4H-SiC, Ta on the Si site, 4H polytype, charge 0, spin 1/2, on the quasi-cubic site of Si, about C1 symmetry, nucleus: Si with 4 C at 1.87 to 1.90 Å, 3.21 Å from the atom with the most spin by r2SCAN on HSE06 geometries (remark: not fully relaxed; the isotropic part lacks core polarization) -> isotropic ²⁹Si hyperfine coupling a -66.4 MHz, axial ²⁹Si hyperfine coupling b (A∥ = a + 2b) -2.76 MHz
beta-Si3N4, Hf–Al defect pair (Hf_{Si}–Al_{Si}), charge 0, spin 1/2, about Cs symmetry, nucleus: Si with 4 N at 1.69 to 1.76 Å, 3.63 Å from the atom with the most spin, mean of 2 alike by HSE06 (remark: the isotropic part lacks core polarization) -> isotropic ²⁹Si hyperfine coupling a 4.00 MHz, axial ²⁹Si hyperfine coupling b (A∥ = a + 2b) -0.29 MHz
diamond cubic Si, Te–Sb defect pair (Te_{Si}–Sb_{Si}), charge 0, spin 1/2, about C3v symmetry, nucleus: Si with 4 Si at 2.34 to 2.36 Å, 5.75 Å from the atom with the most spin, mean of 3 alike by DD-PBE0 on HSE06 geometries (remark: the cell is far too small for this state; the isotropic part lacks core polarization) -> isotropic ²⁹Si hyperfine coupling a -21.4 MHz, axial ²⁹Si hyperfine coupling b (A∥ = a + 2b) -0.34 MHz
zinc-blende Si0.5Ge0.5 (No. 216), Hg on the Si site, an ordered alloy, charge +1, spin 3/2, about Td symmetry, nucleus: Si with 4 Ge at 2.40 Å, 7.87 Å from the atom with the most spin, mean of 12 alike by DD-PBE0 on HSE06 geometries (remark: the ground state is unsure; probably depends on the cell's size; sensitive to the k-mesh; the isotropic part lacks core polarization) -> isotropic ²⁹Si hyperfine coupling a -1.38 MHz, axial ²⁹Si hyperfine coupling b (A∥ = a + 2b) -0.83 MHz
alpha-quartz SiO2 (P3221), As on Si's site next to Ga on Si's site, charge +1, spin 1/2, about C1 symmetry, nucleus: Si with 4 O at 1.60 to 1.63 Å, 3.85 Å from the atom with the most spin by DD-PBE0 on HSE06 geometries (remark: HSE06, which gave the structure, may spread the hole too far; the isotropic part lacks core polarization) -> isotropic ²⁹Si hyperfine coupling a 1.29 MHz, axial ²⁹Si hyperfine coupling b (A∥ = a + 2b) -0.36 MHz
sinoite (Si2N2O), O–B defect pair (O_{N}–B_{Si}), charge -1, spin 1/2, about C1 symmetry, nucleus: Si with 1 O at 1.61 Å and 3 N at 1.73 to 1.74 Å, 2.74 Å from the atom with the most spin by DD-PBE0 on HSE06 geometries (remark: this charge is never the stable one; the isotropic part lacks core polarization) -> isotropic ²⁹Si hyperfine coupling a -20.4 MHz, axial ²⁹Si hyperfine coupling b (A∥ = a + 2b) -0.90 MHz
hafnon (HfSiO4), Ti–Si defect pair (Ti_{Hf}–Si_{Hf}), charge -1, spin 1/2, about Cs symmetry, nucleus: Si with 4 O at 1.63 to 1.65 Å, 3.12 Å from the atom with the most spin by DD-PBE0 on HSE06 geometries (remark: the isotropic part lacks core polarization) -> isotropic ²⁹Si hyperfine coupling a -5.56 MHz, axial ²⁹Si hyperfine coupling b (A∥ = a + 2b) -0.62 MHz
theta-Al2O3, Si–Mg defect pair (Si_{Al}–Mg_{Al}), charge +1, spin 1/2, on the Al site with 4 O at a mean 1.77 Å and the Al site with 6 O at a mean 1.93 Å, about C1 symmetry, nucleus: Si with 4 O at 1.62 to 1.67 Å, part of the defect, 4.38 Å from the atom with the most spin by PBEsol on HSE06 geometries (remark: HSE06, which gave the structure, may spread the hole too far; the isotropic part lacks core polarization) -> isotropic ²⁹Si hyperfine coupling a 0.19 MHz, axial ²⁹Si hyperfine coupling b (A∥ = a + 2b) -0.14 MHz
zircon-type ZrSiO4, H–vacancy defect pair (H_{i}–Vac_{O}), charge -2, spin 1/2, about C1 symmetry, nucleus: Si with 3 O at 1.70 to 1.72 Å, 2.75 Å from the atom with the most spin by r2SCAN on HSE06 geometries (remark: the isotropic part lacks core polarization) -> isotropic ²⁹Si hyperfine coupling a 56.8 MHz, axial ²⁹Si hyperfine coupling b (A∥ = a + 2b) -5.28 MHz